PET-OMat-S (machine-learned potential) gives a neutral Te$_\text{Se}$ center (site 6 of 7) in W$_2$Mo$_2$Se$_7$Te (Pm, monoclinic) (24-atom cell, from the pure elements) (remark: doubtful: it includes the strain energy of another functional's geometry) an energy of formation of 1.0 eV.

DFT-PBEsol predicts that a neutral P$_\text{i}$ center in MoP (molybdenum monophosphide) (P3m1, trigonal) (36-atom cell, Mo-rich) has an energy of formation of 6.4 eV.